Computed values

| crystal | symmetry | system | method | remark | result | experimental value |
|---|---|---|---|---|---|---|
| zinc-blende GeSi | F-43m | Ca on Si's site, ordered model, charge -2, Ca relaxed off the site, no free-carrier scattering | HSE06 (partly with r²SCAN force constants) + T-matrix and Boltzmann transport | the same calculation in r2SCAN missed its lab check on dopants that give free carriers; from a small supercell, whose images affect the defect strongly; the real, disordered material conducts heat much less well | critical defect density nc for a 10% loss of lattice thermal conductivity (LTC) at 300 K 8.9e+17 cm⁻³; critical defect density nc for a 50% loss of lattice thermal conductivity (LTC) at 300 K 1.9e+19 cm⁻³ | - |
| bare (110)-oriented tungsten surface | - | surface W atom (bonded to 10 W, and to C of the adsorbate; level with the adsorbate-free surface's top heavy atom) beside intact adsorbed HCOOH, 0.88 nm⁻² coverage | PBEsol ΔSCF on r²SCAN+rVV10 geometries | its lab check passed, but had no case like this | W 4f7/2 binding energy (referenced to the Fermi level, calibrated to one measured line) 31.09 eV; W 4f7/2 BE shift from the substrate signal -0.30 eV | - |
| amorphous In-Ga-Zn oxide (In:Ga:Zn = 4:2:3) | - | In atom (with a share of the trapped electrons; neighbours O at 2.09, 2.20, 2.20 and 2.33 Å; nearest metal In at 2.75 Å; 2.15 Å from the defect) at an O vacancy holding one H (charge -1; as H on metal; the missing O was bonded to 3 In; nearest metals In at 1.7 Å, In at 2.1 Å, In at 2.3 Å, Ga at 3.0 Å and Zn at 3.1 Å) | r²SCAN ΔSCF | not checked against measurements; a learned potential made the glass; it may ionize in a larger cell; metals trap two of the electrons, and in HSE06 such forms are almost never as stable as charge +1; without the cell's charged background, about 0.2 eV higher per unit of positive charge | XPS chemical shift ΔEb of the In 3d level relative to its mean in the defect-free film -0.39 eV | - |
| hydrogenated amorphous silicon carbide (SiC:H) with 42% H (modelled as Si40C44H60) | - | reaction Si-C + H2O → Si-OH + H-C of one molecule with one Si-C bond, at one 1.92 Å bond picked for a low transition state, with the attacked Si bonded to 1 H and 3 C, and the leaving C to 4 Si at angles of 82°, 110° and 130° to the bond | r²SCAN on r²SCAN+rVV10 geometries | the same calculation in r2SCAN+rVV10 missed its lab check on reaction energies; the glass is a bond-switching model | product-state energy with the free molecule plus empty glass as the zero of energy (negative = more stable) -0.93 eV | - |
| bare (0001)-oriented cobalt surface | - | C atom (bonded to H and 2 O) of intact adsorbed HCOOH, 1.19 nm⁻² coverage | r²SCAN on r²SCAN+rVV10 geometries | - | net Bader charge of the carbon atom in the ground state 1.61 e; net Bader charge of the core-ionized carbon atom, core-hole charge included 0.37 e; ground-state spin moment localized on C -0.02 μB; m_spin at the C site (core hole present) 0.33 μB; ΔN_Bader of the adsorbate (core-hole state minus ground state, overestimates charge transfer) 0.99 | - |
| amorphous InGaZnO4 of low density (5.53 g/cm³) | - | Ga atom (with a share of the trapped electrons; neighbours O at 1.86, 1.87 and 1.94 Å; nearest metal In at 2.76 Å; 1.69 Å from the defect) at an O vacancy (charge 0; the missing O was bonded to 2 In and 2 Ga; nearest metals Ga at 1.7 Å, In at 1.8 Å, In at 2.4 Å, Ga at 2.5 Å and In at 3.3 Å) | r2SCAN meta-GGA | a learned potential made the glass | additional s electron count in the atom's sphere compared with its defect-free value 0.07 | - |
| m-HfO2 | - | F incorporated on the O sublattice complexed with Si incorporated on the Hf sublattice (F_O–Si_Hf), charge +1, on the O site with 3 Hf at 2.04 to 2.14 Å, atom: Si with 5 O at 1.71 to 1.84 Å, part of the defect | r²SCAN ΔSCF | such values missed their lab check; the frozen core may make Si's shifts 10 to 20% too large | ΔEB(Si 2p) relative to Si_Hf (q = 0) 0.45 eV; Si 2p BE shift due to initial-state effects, relative to the Si-on-Hf defect at q = 0 0.60 eV; Si 2p XPS shift due to final-state effects (referenced to silicon substituting for hafnium in the 0 charge state) -0.15 eV | - |
| amorphous In-Ga-Zn oxide (In:Ga:Zn = 2:1:1) | - | O atom (bonded to 3 In and 1 Ga; 2.73 Å from the defect) at interstitial H (charge +1; as a hydroxyl; nearest metals Ga at 2.3 Å, In at 2.4 Å, Ga at 2.5 Å, Ga at 2.8 Å and In at 3.0 Å) | HSE06 on r²SCAN geometries | such values missed their lab check; a learned potential made the glass | ¹⁷O C_Q -1.97 MHz | - |
| Si(CH3)(N(C(CH3)(NCH3))(CH3)) adsorbed on the (0001) surface of ruthenium | - | - | rev-vdW-DF2 | - | smallest bond length between N of the adsorbate and Ru of the surface 2.15 Å; smallest bond length between C of the adsorbate and Ru of the surface 2.15 Å; smallest bond length between Si of the adsorbate and Ru of the surface 2.36 Å; maximum C-N bond length within the adsorbate 1.48 Å; r(C–C) within the adsorbate 1.52 Å; r(N–Si) within the adsorbate 1.86 Å | - |
| amorphous Al2O3 surface with an OH density of 7.2 nm⁻² | - | inhibitor layer of 1-octanethiol (bound by OctSH + OH* → C8H17S* + H2O), A = 1.11 nm² per cell | optB88-vdW//r²SCAN+rVV10 | r2SCAN+rVV10 missed its lab check on layers' densities and losses; one patch of a glass that a learned potential made; the full layer is unfavourable at 200 °C and 100 Pa; the slab has a lower form | θ_sat, until sites run out or further molecules gain over 0.7 eV less than the first 5.4 molecules per nm² | - |
| alpha-ThSi2-type LaSi2 | #141 | - | r²SCAN + spin-orbit coupling | not checked against measurements | aa component of the squared intraband plasma frequency, (ħω_p,aa)² 25.7 eV²; squared Drude plasma frequency (ħω_p)² along c 22.8 eV² | - |
| β-Si3N4(0001) surface with 6.0 NH2 groups and 6.0 NH groups per nm² | - | etch step (*N)2(*NH)TiF + H2O(g) → (*N)2TiF(OH)···*NH2 (H2O adding across the Ti-N back bond (to *NH); Ti in place of the reacting Si atom), simulation cell of 1.50 nm² | r²SCAN+rVV10 | this method missed its lab check on barriers | activation energy from the adsorbed state 0.63 eV; ΔETS vs. isolated reactants 0.08 eV; reverse activation energy 0.58 eV | - |
| α-cristobalite SiO2(101) with a single-silanol density of 4.9 × 10^14 cm⁻² | - | etch step (*O)Si(OH)3 + H2O(g) + H2O(g) → *OH + H2O(g) + Si(OH)4(g) (H2O breaking the last Si-O back bond, with a second H2O as the proton's relay; once the site has reacted with 2 H2O), surface area of 1.63 nm² per cell | r²SCAN+rVV10 | this method missed its lab check on barriers; a higher saddle may lie on the way; the saddle covers only a later part of the step | activation energy from the adsorbed state 2.34 eV; ΔETS (relative to the separated reactants) 0.82 eV | - |
| amorphous indium gallium zinc oxide with an atomic ratio of In:Ga:Zn = 5:1:3 | - | Ga atom (bonded to 5 O; 3.26 Å from the defect) at interstitial H (charge +1; as a hydroxyl; nearest metals In at 2.5 Å, In at 2.7 Å, Zn at 2.8 Å, In at 2.9 Å and In at 3.0 Å) | r2SCAN meta-GGA | such values missed their lab check; a learned potential made the glass | ⁷¹Ga quadrupolar coupling constant C_Q -25.7 MHz; EFG tensor asymmetry 0.26 | - |
| BPSG dielectric containing three boron and two phosphorus atoms per 14 silicon atoms (represented by Si28B6P4O75) | - | reaction P-O + NH3 → P-NH2 + H-O of one molecule with one P-O bond, for cleavage of one typical 1.56 Å bond between the P under attack (bound to 4 O) and the departing O (bound to 1 P and 1 Si, bond angle 151°) | PBE0-D3(BJ) on r²SCAN+rVV10 geometries | the same calculation in r2SCAN+rVV10 missed its lab check on reaction energies; the glass is a bond-switching model | product-state energy with the free molecule plus empty glass as the zero of energy (negative = more stable) -0.10 eV | - |
| GaN | - | Na incorporated on the Ga sublattice (Na_Ga), net magnetization 2 μB (q = 0), 1 μB (q = -1) | r2SCAN meta-GGA | - | mass-weighted lattice relaxation ΔQ between the 0 and -1 charge states 1.02 amu^½ Å; largest single-atom relaxation between charge states 0 and -1 0.06 Å | - |
| gas-phase dissociative ionization e⁻ + iPrCpH → C8H11 (SMILES C[C](C)C1=CC=CC1) + H⁺ + 2 e⁻ | - | parent molecule: 1-isopropylcyclopentadiene | PBE0-D3(BJ)//ωB97X-D3(BJ) | - | thermochemical reaction threshold ΔE(0 K) 16.64 eV | - |
| fragmentation of NbCl into niobium and chlorine atoms in the vapor phase | - | - | B2GP-PLYP-D3(BJ)//ωB97X-D3(BJ) | not checked against measurements | 0 K bond dissociation energy 4.58 eV | - |
| ZrCu4Ag | F-43m | r2SCAN structure | HSE06 + Boltzmann transport with a constant mean free path | the same calculation in r2SCAN missed its lab check; the mean Hall coefficient's sign depends on the scattering that is assumed | apparent carrier conc. n_Hall at 295 K (from magnitude of avg. RH) 3.46 ×10²² cm⁻³; μH(295 K) per nm of mean free path 1.60 cm² V⁻¹ s⁻¹ | - |
| TiAl | #123 | (111) superlattice intrinsic stacking fault, translation 1/6[11-2], biaxial ε∥ = −2% (compressive) | PBEsol on r²SCAN geometries | the same calculation in r2SCAN missed its lab check | planar fault energy 183 mJ/m² | - |
| vapor-phase ligand metathesis of TiCl4 with BH3 giving TiHCl3 and BH2Cl | - | - | ωB97M-V//ωB97X-D3(BJ) | not checked against measurements | 298 K reaction enthalpy 61.4 kJ mol⁻¹; ΔGr at 1 bar and 100 °C 49.9 kJ mol⁻¹; ΔGr at 1 bar and 200 °C 46.8 kJ mol⁻¹; ΔGr at 1 bar and 300 °C 43.8 kJ mol⁻¹; ΔGr at 1 bar and 400 °C 40.7 kJ mol⁻¹ | - |
| O GB diffusion in fcc Rh (along the Σ3(111)[1-10] STGB) | - | - | r2SCAN meta-GGA | this method missed its lab check | relative stability of substitutional O (energy above the lowest-energy O state there) 0.25 eV; ΔE(O_i) relative to the most stable O state there 0.00 eV | - |
| Cu | - | Zr–vacancy pair (Zr_Cu–V_Cu), most stable configuration on the diffusion path | RPBE | the same calculation in PBEsol missed its lab check | relaxation volume ΔV_rel 6.1 Å3 | - |
| CH3O adlayer on Si-terminated Mo3Si(110) | - | in-plane cell area 1.35 nm² | rev-vdW-DF2 | not checked against measurements; the surface itself rearranges; at best metastable in rev-vdW-DF2 | average formation energy per adsorbate at a coverage of 12.6 nm⁻², relative to gas-phase CH4, H2O and H2 0.90 eV | - |
| the reaction (CH3)3CNH* → (CH3)3CN* + H* on Si-terminated Mo5Si3(110) | - | - | harmonic transition-state theory on optB88-vdW//rev-vdW-DF2 | the same calculation in rev-vdW-DF2 missed its lab check on barriers | log10(kf/s⁻¹) at 200 °C 1.8; log10(kf/s⁻¹) at 300 °C 3.8; log10(kf/s⁻¹) at 400 °C 5.2; log10(k_rev/s⁻¹) at 300 °C, per site at unit coverages 0.1 | - |
| [Ba(C2O4)(H2O)8] in aqueous solution | - | tricapped trigonal prismatic, singlet, ligand bound by 1 carboxyl O; ligand, in any protonation state: oxalate | B3LYP-D4/C-PCM with no outer waters | - | maximum harmonic vibrational wavenumber 3849 cm-1 | - |
| NH2 adsorbate on a bare m-ZrO2(-111) slab | - | molecular adsorbate, areal density 0.75 nm⁻² | r²SCAN+rVV10 | - | Bader charge on the adsorbate (net, positive for electron loss) -0.04 e; adsorbate-induced shift of the vacuum level -0.39 eV; adsorbate magnetic moment, Hirshfeld spin analysis, magnitude 0.81 μB | - |
| gaseous RuCpH(CO)2 | - | name: dicarbonyl(cyclopentadienyl)hydridoruthenium | ωB97M-V//ωB97X-D3(BJ) | not checked against measurements; the ion is at best metastable | anion vertical electron detachment energy (VEDE) 1.02 eV | - |
| Mo | Im-3m | (100) surface, unreconstructed | r²SCAN+rVV10 on rescaled PBEsol geometries | not checked against measurements | surface energy per unit area 3.9 J/m² | Mo (bcc, Im-3m): mean surface energy = 2.2 J/m² |
| reaction of the OH⁻ anion with Si(GeH3)(OH)2–GeH3 (model compound for SiGe) that cleaves the Si–Ge linkage in water | - | associative pathway, 3 additional explicit waters, etchant concentration 1 mol/L | DLPNO-CCSD(T)/CBS//B3LYP-D4 plus ωB97M-V/SMD solvation | this method missed its lab check | ΔG of the reactant complex vs. separated reactants (25 °C) -12.9 kJ mol⁻¹; G(TS1) − G(separated reactants) for Si–O formation at 25 °C 42.8 kJ mol⁻¹; relative Gibbs energy of intermediate 1 (adduct, 25 °C, separated reactants = 0) 0.8 kJ mol⁻¹; second-intermediate free energy referenced to the free reactants (bond broken, entering group bonded to the centre, 25 °C) -45.3 kJ mol⁻¹; G(TS3, H transfer) − G(isolated reactants) at 25 °C -23.1 kJ mol⁻¹; ΔG(separated reactants → product complex) at 25 °C -107.3 kJ mol⁻¹ | - |
| P_Ru in RuAl(110) (Al/Ru-terminated, site depth 2.1 Å) | - | - | BEEF-vdW on rescaled rev-vdW-DF2 geometries | the same calculation in rev-vdW-DF2 missed its lab check on pure metals | substitution energy of P for Ru (P referenced to gas-phase PH3 minus 3/2 H2, Ru to solid Ru) 0.28 eV; solute segregation energy (zero at the corresponding site 4.2 Å deep, negative where this site is more stable) -0.65 eV | - |
| gas-phase dissociative ionization e⁻ + BH2(OSiMe3) → BH2⁺ + OSiMe3 + 2 e⁻ | - | - | r²SCAN-D4//ωB97X-D3(BJ) | not checked against measurements | thermochemical reaction threshold ΔE(0 K) 14.78 eV | - |